Task: estimate the LDA result for MgYAu₂Zn₂ intermetallic (space group P3̄m1) (remark: doubtful: it includes the strain energy of another functional's geometry).
Answer: enthalpy of formation -0.55 eV/atom

Task: estimate the PBEsol result for Sr on the Ba site in BaYIn₂ intermetallic (space group P4/mmm) (1 of 8 replaced).
Answer: substitutional energy 0.06 eV